Computed values

Q: What does HSE06@PBE give for SrZnF4 [P4/mmm]?
A: The theoretical lowest direct bandgap is 6.517 eV.

Q: What does HSE06@PBE give for BiO6Pb2Ta [No. 148] (uniaxial strain ∥ [11-20]: -2%)?
A: The theoretical lowest direct bandgap is 3.017 eV.

Task: estimate the PBE0@PBE result for Hf3N8Si3 [No. 6].
Answer: theoretical lowest direct bandgap 3.961 eV

Q: What does PBEsol+D3 give for Cd3MgTe6Zn2 [No. 156] (ε_biax = +1% in the (0001) plane)?
A: The theoretical lowest direct bandgap is 1.012 eV.

Task: estimate the PBE+D3(BJ) result for BiNa2O6Sb [No. 146] (ε_biax = -1% in the (0001) plane).
Answer: theoretical lowest direct bandgap 1.925 eV

Q: What does PW91 give for Al2S3 [No. 167] (+3% (0001) biaxial strain, out-of-plane dimension fixed)?
A: The theoretical lowest direct bandgap is 2.437 eV.
Experiment gives unstrained Al2S3 (α, P61) a band gap of 4.1 eV (300 K).

Task: estimate the HSE06@PBE result for BaCaO6Zr2 [No. 38].
Answer: theoretical lowest direct bandgap 5.614 eV

Task: estimate the HSEsol result for Ca2NbO6Sc [No. 123] (external pressure of 4.5 GPa).
Answer: theoretical lowest direct bandgap 2.642 eV

Task: estimate the PBE0 result for CsRbPb2I6 [P4/mmm].
Answer: theoretical lowest direct bandgap 2.583 eV

Q: What does PBEsol give for Cd3MgS6Zn2 [No. 156]?
A: The theoretical lowest direct bandgap is 1.304 eV.

Task: estimate the GLLB-SC result for AlAs2Ga [No. 26].
Answer: theoretical lowest direct bandgap 1.945 eV

Task: estimate the B3LYP result for Mo2O12TeW [No. 75] (ε_biax = -2.25% in the (100) plane).
Answer: theoretical lowest direct bandgap 2.304 eV